gaseous CaH2, name: calcium dihydride by ωB97X-D3(BJ) => Ca-H distance (center to ligand) 2.053 Å, H-Ca-H angle 179 degrees
gaseous CaH, name: calcium monohydride by ωB97X-D3(BJ) => Ca-H distance 1.999 Å